r2SCAN predicts that the (11-20) face of BaReF6 (R-3m, #166) (slab thickness = 3.7 Å) has a surface energy σ of 0.29 J m-2.
HSE06 predicts that the (010) face of Ba7Sb4O (C2/m, #12) (slab thickness = 8.5 Å) has a surface energy σ of 0.44 J m-2.
r2SCAN gives the (110) face of RbSnCl2I (P-1, #2) (slab thickness = 4.6 Å) a surface energy σ of 0.08 J m-2.
PET-OMat-S (machine-learned potential) gives the (010) surface of WIrO4 (Cmmm) (13.4 Å film) a surface energy σ of 1.20 J m-2.
r2SCAN+SOC gives the (10-10) face of Y3CuAl3Si2 (P-62m, #189) (slab thickness = 5.9 Å) a surface energy σ of 1.27 J m-2.
HSE12s predicts that the (11-20) surface of Sc3O (P6322) (8.4 Å film) (remark: doubtful: it includes the strain energy of another functional's geometry) has a surface energy σ of 1.50 J m-2.
r2SCAN gives the (11-20) face of SrNiCu2 (R-3m, #166) (slab thickness = 6.2 Å) a surface energy σ of 1.22 J m-2.
HSE06 predicts that the (11-20) face of CaPdSeO6 (P312, #149) (slab thickness = 7.5 Å) has a surface energy σ of 1.37 J m-2.
r2SCAN gives the (100) face of ordered Cd0.2Zn0.8Se0.8Te0.2 (I-4m2, #119) (slab thickness = 6.2 Å) a surface energy σ of 0.41 J m-2.
PET-OMat-S (machine-learned potential) predicts that the (0001) face of tin ditelluride (P-3m1, #164) (slab thickness = 11.4 Å) has a surface energy σ of 0.10 J m-2.
LDA predicts that the (101) face of Ca3W2N6 (I4/mmm, #139) (slab thickness = 11.4 Å) (remark: doubtful: it includes the strain energy of another functional's geometry) has a surface energy σ of 1.40 J m-2.
PBEsol gives the (100) face of LaAuZn2Ge (I4mm, #107) (slab thickness = 4.2 Å) a surface energy σ of 1.25 J m-2.
PBEsol gives the (11-20) face of ordered ZrZnGa0.5Al0.5 (P-6m2, #187) (slab thickness = 6.4 Å) a surface energy σ of 1.86 J m-2.
r2SCAN+D3(BJ)-ATM gives the (10-10) face of Y3Sb2Te (P-3m1, #164) (slab thickness = 11.2 Å) a surface energy σ of 1.58 J m-2.
r2SCAN predicts that the (100) face of AgHg2AlS4 (I-42m, #121) (slab thickness = 8.6 Å) has a surface energy σ of 0.39 J m-2.
PBEsol gives the (110) face of MoRh2Al (P4/mmm, #123) (slab thickness = 6.0 Å) a surface energy σ of 2.76 J m-2.